tungsten molybdenum nitride (W3Mo2N5) [Cm], tungsten-site tantalum (site 3 of 3), 11.1% Ta / PBEsol / density of states within about 0.4 eV of the Fermi energy 0.499 states/eV per atom
body-centered cubic Nb(0 0 1) surface, 19.6 Å film / PBEsol / mean NN distance 2.791 angstrom / film thickness measured between the outermost atomic centers 17.68 angstrom / separation of the closest pair of atoms 2.727 angstrom
C2As2Te [P-3m1] / PBEsol+D3(BJ) / V/N 15.4 Å^3/atom
strontium palladium oxide (Sr2PdO3) [Immm], oxygen-site nitrogen (next to 1 Pd), 1 in 15 / PBEsol / total magnetization of the cell 1 Bohr magnetons / maximum atom-resolved spin moment 0.395 Bohr magnetons
L12 Au3Cu, neutral copper-site vacancy, 32-atom cell / r2SCAN / mean outward displacement of first-shell atoms from the defect site -0.014 angstrom / largest atomic shift in the host crystal 0.014 angstrom
Hg3SeTe2 [P3m1] / PBEsol / V/N 32.6 Å^3/atom
titanium silicide (TiSi) [Cmmm], (1 0 0)-oriented surface, 5.5 Å film / PET-OMAD-S (machine-learned potential) / surface energy 1.73 J/m²
GeSi3(11-20) surface [R3m], 9.7 Å film, hydrogen-capped / PW91 / computed minimum direct band gap 1.043 eV
4H-SiC [P63mc], neutral C interstitial, 72-atom cell / PBE / total magnetization of the cell 2 Bohr magnetons / maximum atom-resolved spin moment 0.217 Bohr magnetons
SnGe7Si4 [P3m1], B substituting for Si (next to 1 Si and 3 Sn), 1 in 12 / r2SCAN / lattice constant a 3.952 angstrom / unit-cell parameter c 19.69 angstrom / average distance from the dopant site to its 4 nearest neighbors 2.205 angstrom / change in cell volume per atom -2.400 %
GeSi5N8 [Pm], neutral interstitial nitrogen, 42-atom cell / PBEsol / total magnetization of the cell 1 Bohr magnetons / maximum atom-resolved spin moment 0.290 Bohr magnetons
W [Im-3m] / PET-MAD-S 1.6 (machine-learned potential) / G_H 125.8 GPa / aggregate Young's modulus Y (VRH) 319.9 GPa / elastic tensor component C11 410.2 GPa / elastic tensor component C12 145.5 GPa / elastic tensor component C44 121.5 GPa / Poisson's ratio from the Hill-averaged bulk and shear moduli 0.272; vs measured: shear modulus = 150 GPa (soft), Young's modulus = 415 GPa (293 K), C11 = 500 GPa (single crystal, 298 K), C12 = 198 GPa (cubic, single crystal, 293 K), C44 = 152.7 GPa (single crystal, 293 K, ultrasonic), Poisson's ratio = 0.28 (bulk)